DFT results

ωB97X-D3(BJ) run on oxidative addition RhCl(PF3)(g) + NH3(g) → RhH(NH2)Cl(PF3)(g) finished: activation entropy ΔS‡ at 298 K and 1 bar for the singlet pathway from isolated reactants = -154.2 J/(mol K), ZPE(TS) − ΣZPE(isolated reactants) for the singlet path = -1.2 kJ/mol
ωB97X-D3(BJ) run on gas-phase reaction WCl5 + cyclo[NHSiH2NHSiH2] → W(cyclo[NSiH2NHSiH2])Cl4 + HCl, second reactant: a molecular model of a silazane ring of two Si; surface modeled: silicon nitride (remark: a structure keeps a stray imaginary mode) finished: molar activation entropy from infinitely separated reactants along the doublet reaction path at 1 bar and 298 K = -177.7 J/(mol K), zero-point vibrational energy contribution to the enthalpy of activation from separated reactants along the doublet path = -8.1 kJ/mol
ωB97X-D3(BJ) run on gas-phase reaction Ru(chd)(CO)2 + Si(OH)(OSiH3)3 → RuH(OSi(OSiH3)3)(chd)(CO)2, second reactant: a molecular model of a lone silanol; surface modeled: silica; chd: 1,3-cyclohexadiene finished: activation entropy ΔS‡ at 298 K and 1 bar for the singlet pathway from isolated reactants = -227.5 J/(mol K), ZPE(TS) − ΣZPE(isolated reactants) for the singlet path = -5.7 kJ/mol
ωB97X-D3(BJ) run on the gas-phase protolysis SiHCl3 + HI → SiHCl2I + HCl finished: activation entropy ΔS‡ at 298 K and 1 bar for the singlet pathway from isolated reactants = -132.8 J/(mol K), ZPE(TS) − ΣZPE(isolated reactants) for the singlet path = 0.2 kJ/mol
ωB97X-D3(BJ) run on the gas-phase ligand exchange Ni(CH2CHCH2)2 + Zn(C2H5)2 → Ni(CH2CHCH2)(C2H5) + Zn(CH2CHCH2)(C2H5) finished: activation entropy ΔS‡ at 298 K and 1 bar for the singlet pathway from isolated reactants = -192.0 J/(mol K), ZPE(TS) − ΣZPE(isolated reactants) for the singlet path = 2.9 kJ/mol
ωB97X-D3(BJ) run on gas-phase abstraction Ir(MeCp)(chd) + NH2 → Ir(cyclo[C(CH2)CHCHCHCH])(chd) + NH3, chd: 1,3-cyclohexadiene finished: molar activation entropy from infinitely separated reactants along the doublet reaction path at 1 bar and 298 K = -151.1 J/(mol K), zero-point vibrational energy contribution to the enthalpy of activation from separated reactants along the doublet path = -1.3 kJ/mol
ωB97X-D3(BJ) run on gas-phase oxidative addition Rh(C2H4)Cp + CH3OH → RhH(C2H4)(CH3O)Cp finished: activation entropy ΔS‡ at 298 K and 1 bar for the singlet pathway from isolated reactants = -173.3 J/(mol K), ZPE(TS) − ΣZPE(isolated reactants) for the singlet path = -2.9 kJ/mol
ωB97X-D3(BJ) run on oxidative addition CuCl(g) + H2O(g) → CuH(OH)Cl(g) finished: entropy of activation at 298 K and 1 bar relative to the separated reactants on the triplet path = -109.3 J/(mol K), ZPE correction to ΔH‡ (triplet surface, relative to separated reactants) = -12.1 kJ/mol